formula & system & method & remark & result \\
\hline
amorphous HfO$_2$ surface with an OH density of 6.7 nm⁻² & tetrakis(dimethylamido)hafnium adsorbed on a full inhibitor layer of p-toluidine (bound by toluidine + OH* → C7H8N* + H2O; 4.2 per nm²), 1.19 nm² supercell, gas pressure 10 Pa & transition-state theory on HSE06-D3(BJ)//r2SCAN+rVV10 & not checked against measurements; one patch of a glass that a learned potential made; with estimated vibrations & lg θ$_{eq}$ for molecular adsorption at 250 °C, with no reactions considered -9.2 \\
clean (100)-oriented TiN surface & MoO2Cl2 adsorbed on a full inhibitor layer of butanoic acid (bound by nPrCOOH → C4H7O2* + ½ H2; 5.6 per nm²), less one molecule per cell,, 1.78 nm² supercell, gas pressure 10 Pa & transition-state theory on rev-vdW-DF2//r2SCAN+rVV10 & not checked against measurements; it binds more strongly between the inhibitors; the adsorbed precursor is ionized, so this holds only at about one per cell; with estimated vibrations & lg θ$_{eq}$ for molecular adsorption at 400 °C, with no reactions considered -8.7 \\
W (110), bare & tricarbonyl(cycloheptatriene)molybdenum adsorbed on a full inhibitor layer of butylphosphonic acid (bound by BuPO3H2 → PC4H10O3* + ½ H2; 5.4 per nm²), 1.48 nm² supercell, gas pressure 10 Pa & transition-state theory on optB88-vdW//r2SCAN+rVV10 & not checked against measurements; with estimated vibrations & lg θ$_{eq}$ for molecular adsorption at 250 °C, with no reactions considered -7.1 \\
Ru(0001) with a (2×2) overlayer of 0.25 ML O in hcp hollow sites & tetrakis(dimethylamido)hafnium adsorbed on a full inhibitor layer of (dimethylamino)trimethylsilane (bound by SiMe3(NMe2) → SiC3H9* + C2H6N*; 1.1 per nm²), less one molecule per cell,, 1.76 nm² supercell, gas pressure 10 Pa & transition-state theory on optB88-vdW//r2SCAN+rVV10 & not checked against measurements; with estimated vibrations & lg θ$_{eq}$ for molecular adsorption at 250 °C, with no reactions considered 0.0 \\